Calculated properties

| Formula | Case | Theory | Remark | Quadrupole coupling C_Q of ¹¹⁵In [MHz] |
|---|---|---|---|---|
| a-InGaZnO4 (cooling rate 270 K/ps) | In atom (bonded to 5 O at 2.05 to 2.22 Å), pristine, quenched model 8 | HSE06 on r²SCAN geometries | such values missed their lab check, which had only other elements; a learned potential made the glass | 284 |